First-principles data

1. Ca2ZrTiO6 (I4/m): r2SCAN volume per atom 12.2 Å^3/atom
2. BaCaSn2O6 (P4/mmm): revPBE+D3 (remark: doubtful: it includes the strain energy of another functional's geometry) formation energy from the elements -2.06 eV/atom
3. Pb3HfTi2O9 (Cmmm): PBEsol mass density 9.089 g/cc, average distance from each atom to its closest neighbor 2.090 Å, a-axis length 5.626 Å, cell length b 16.87 Å, unit-cell edge length c 4.002 Å, Hf-site bond length averaged over the 6 nearest neighbours 2.045 Å
4. hexagonal CdTe: PBEsol GH 13.83 GPa, Hill-averaged Young's modulus 37.36 GPa, elastic stiffness c11 60.99 GPa, elastic stiffness c12 35.00 GPa, elastic stiffness c13 28.28 GPa [observed: CdTe (F-43m): shear modulus = 14.2 GPa; CdTe (cubic, F-43m): Young's modulus = 36.52 GPa]